formula; system; method; remark; adsorption energy E_ads (negative = bound) [eV]
MoOF4 on Mo(110) with 7.1 preadsorbed CH3 per nm²; 1.12 nm² cell; optB88-vdW//rev-vdW-DF2; "the same calculation in rev-vdW-DF2 missed its lab check on clean surfaces; the layer rearranges into a higher form than its reference, and a lower one may exist"; -1.89